{"formula": "InTi3", "case": "(0001)-oriented slab, about 7 Å thick, with Sn for the outermost In", "xc": "PBEsol", "density of states within about 0.2 eV of the Fermi level [states/eV per atom]": 1.334, "spin polarisation near the Fermi level [%]": -4.86, "largest spin moment on one atom [μB]": 0.701}